one HF molecule on free-standing graphene with a divacancy whose 4 rim atoms are replaced by N by r²SCAN+rVV10 => zero-point correction to the energy relative to the free gas (at the transition state for passing through) 0.062 eV